HSE06 run on BiTeF [P63mc] finished: volume = 29 Å³ per atom
r²SCAN run on zinc silicate [I-42m], +1% uniaxial deformation along [001], cell otherwise fixed finished: energy relative to the unstrained cell = 0.416 meV/atom, uniaxial stress, positive in tension = 1.351 GPa
HSE06 run on Sc2O2S [P-3m1], +1.5% biaxial strain in the (0001) plane finished: calculated smallest direct gap = 3.946 eV
PET-OMat-S (machine-learned potential) run on lanthanum ferrite [Imma] finished: lowest optical phonon at the zone centre (negative if imaginary) = 87.46 cm⁻¹